DFT results

DFT (r2SCAN) gives La4ZnIn3 [P4/mmm] (remark: metallic, and in good metals electrons carry most of the heat) a bulk/shear modulus ratio of 2.06, a longitudinal elastic wave velocity (vl) of 3.50 km/s, a S-wave velocity VS of 1.90 km/s, an average speed of sound of 2.12 km/s, a Debye temperature θD of 203 K and a κ_min of 0.42 W m⁻¹ K⁻¹.
r2SCAN+rVV10 gives C12H7CuN6O2 [P21, No. 4] a ΔEf of -0.02 eV/atom.